Simulation summary

Nb2Co3Ni3 in Pmmm by r2SCAN + spin-orbit coupling → Nb orbital moment for magnetization along the a axis -0.003 Bohr magnetons, μ_orb of Nb (spins ∥ b) -0.003 Bohr magnetons
Sr2PdGa3 in Pmm2 by DFT (r2SCAN) → shear modulus G 22.0 GPa, modulus of elasticity 57.5 GPa, negative ratio of transverse to axial strain 0.31, D_calc 5.40 g cm⁻³, bulk modulus (K) 45.8 GPa, universal elastic anisotropy index 0.79
Br6Na2TlY in R3 by r2SCAN+rVV10 → occupation n_6s per Tl atom 2.0, centroid of the occupied Tl 6s PDOS (E_VBM = 0) -3.23 eV, occupation n_6p per Tl atom 0.8, occupation n_4d per Y atom 1.6, occupation n_4p per Br atom 5.5, centroid of the occupied Br 4p PDOS (E_VBM = 0) -1.60 eV
AlCdRhS4 in P4_122 by DFT (r2SCAN) → ⟨q_Bader⟩(Cd) 0.92 e, ⟨q_Bader⟩(Al) 2.34 e, ⟨q_Bader⟩(Rh) 0.65 e, ⟨q_Bader⟩(S) -0.98 e
Ba2AlSi in Amm2 by DFT (r2SCAN) → reflectivity at 450 nm 44 %, reflectivity at 550 nm 39 %, reflectivity at 633 nm 39 %, reflectivity at 650 nm 40 %
Mn4O15Sr7 in P2_1/c by r2SCAN+U → B/G 1.76, v_l 6.28 km s⁻¹, transverse acoustic velocity 3.57 km s⁻¹, mean acoustic wave velocity 3.97 km s⁻¹, Debye temperature 501 K, minimum lattice thermal conductivity 1.3 W m-1 K-1
Bi3In2La in Cmmm by r2SCAN+rVV10 → occupation n_5p per In atom 1.5, occupation n_6s per Bi atom 1.8, occupied Bi 6s band centre relative to E_F -10.80 eV, occupation n_6p per Bi atom 3.1, occupied Bi 6p band centre relative to E_F -2.54 eV
CsF7Rb2Sn2 in C2/m by r2SCAN + spin-orbit coupling → hole-band spin splitting 0.00 meV, valence-band linear Rashba/Dresselhaus spin-splitting coefficient 0.00 eV Å, energy separation of the spin-split conduction bands 0.00 meV, k-linear conduction-band spin-splitting coefficient 0.00 eV Å
CdLiRbS2 in I-4m2 by r2SCAN + spin-orbit coupling → hole-band spin splitting 0.00 meV, energy separation of the spin-split conduction bands 0.00 meV
La2P4Pd3Pt in P-4m2 by DFT (r2SCAN) → real part ε_1 of the complex permittivity for 633 nm light 3.1, imaginary part of the dielectric constant at a wavelength of 633 nm 13
AgGd2RbS4 in Cmcm by r2SCAN+rVV10 → average spin moment per Gd atom including induced moments 7 Bohr magnetons
Cs2AgCrI6 in Fm-3m by r2SCAN+U+rVV10 → EFG V_zz (Cr) 0.31 ×10²¹ V/m², Cr-site field-gradient asymmetry parameter 0.00, Cr NQCC (absolute value) 1.12 MHz, max. NQR freq. (Cr) 0.558 MHz, EFG V_zz (I) 51.8 ×10²¹ V/m², I-site field-gradient asymmetry parameter 0.00
AmCdCsTe3 in Cmcm by r2SCAN+rVV10 → worst-axis ρ_0λ 547 ×10⁻¹⁶ Ω m², current spin polarization 100 %
Cl6Cs2CuK in Fm-3m by r2SCAN+rVV10 → magnetic moment 0.0 μB/atom
BaZnGa2Sn in Imm2 by DFT (r2SCAN) → stiffness matrix element C11 74.0 GPa, stiffness matrix element C12 38.0 GPa, stiffness matrix element C13 34.1 GPa, stiffness matrix element C22 73.7 GPa, stiffness matrix element C23 36.8 GPa, stiffness matrix element C33 92.4 GPa
La6RuIrPt2 in R3 by DFT (r2SCAN) → EFG V_zz (Ru) -1.27 ×10²¹ V/m², Ru-site field-gradient asymmetry parameter 0.00, Ru NQCC (absolute value) 14.2 MHz, max. NQR freq. (Ru) 4.25 MHz
CGaMn2Y in Cmcm by DFT (r2SCAN) → nearest-neighbour bond length d(Mn–C) 1.86 angstrom, nearest-neighbour bond length d(Mn–Ga) 2.49 angstrom, nearest-neighbour bond length d(Y–C) 2.68 angstrom
CdHgSr in P-6m2 by DFT (r2SCAN) → atomic volume 29 A^3/atom
Fe12CoGe3 in Pm-3m by DFT (r2SCAN) → D_calc 8.19 g cm⁻³
GaTe8Ti4 in F-43m by r2SCAN+rVV10 → average QTAIM atomic volume of Ga 18.4 Å³, average QTAIM atomic volume of Ti 11.5 Å³, average QTAIM atomic volume of Te 36.4 Å³
CoNi3Rh2 in C2/m by DFT (r2SCAN) → worst-axis ρ_0λ 11.4 ×10⁻¹⁶ Ω m², current spin polarization 21 %
Ir3Mg2NiSn4 in P-4m2 by DFT (r2SCAN) → Ni 3d projected DOS at the Fermi level (states/eV per Ni atom) 0.32, Ir 5d projected DOS at the Fermi level (states/eV per Ir atom) 0.49, Sn 5s projected DOS at the Fermi level (states/eV per Sn atom) 0.052, Sn 5p projected DOS at the Fermi level (states/eV per Sn atom) 0.36
CrSi6Ti2 in C222 by DFT (r2SCAN) → Ti 3d projected DOS at the Fermi level (states/eV per Ti atom) 0.65, Cr 3d projected DOS at the Fermi level (states/eV per Cr atom) 0.97, Si 3p projected DOS at the Fermi level (states/eV per Si atom) 0.082
BaCu2Se2 in I4/mmm by DFT (r2SCAN) → electron eff. mass (ab plane) 0.22 m_e, electron effective mass m_e* along the c direction 5.7 m_e